Calculated properties

Task: estimate the B3LYP-D4/C-PCM result for the fourth transition state in the aqueous cleavage of the Si-Ge bond of SiH(GeH3)F-GeH3 (a cluster model of SiGe) by HF2⁻ (3 further explicit waters, etchant at 1 mol/L, associative path; at this point: 2 H transfers).
Answer: Si–Ge distance to the leaving group 5.888 Å and magnitude of the unstable-mode frequency 219 cm-1